DFT results

We ran PBEsol on r2SCAN geometries on one impact of a neutral 8 eV He atom on pristine tungsten (100) surface (incident along the normal, on a line that passes 1.63 Å from W at the top and 1.06 Å from W 1.5 Å below the top, slab at 0 K, at the moment of the greatest force on the projectile) (remark: not checked against measurements; one trajectory, not a mean) and found that its potential energy V (zero for the slab at rest with the projectile far away) is 6.41 eV.